Crystal  Symmetry  Functional  Theoretical E_gap [eV]
Ti₂Zn₃O₇  Cmc2₁, no. 36  r²SCAN  2.96